Simulation summary

When monoclinic ordered CaCd0.5Zn0.5SeS (space group C2) is calculated with hybrid DFT (HSE06) (remark: without LO-TO splitting), the highest Γ-point phonon frequency is 279 cm^-1.
When PtTiCuAl (space group P42/mmc) is calculated with hybrid DFT (HSE06), the theoretical band gap is 0.0 eV.
We ran DFT (r2SCAN) on rhombohedral ordered AlP0.25As0.75 (space group R3m) ((0001) plane strained biaxially by +2%, remaining dimensions unchanged) and found that its ⟨d_NN⟩ is 2.449 Å, its shortest As nearest-neighbour distance is 2.473 Å and its first-shell As bond distance (max.) is 2.482 Å.
When trigonal hafnium tin oxide HfSn2O6 (space group P-31m) (uniaxial strain ∥ [0001]: +2.4%) is calculated with LC-ωPBE, the theoretical direct band gap is 10.74 eV, the E_strain is 3.699 meV/atom and the uniaxial stress (tension positive) is 4.216 GPa.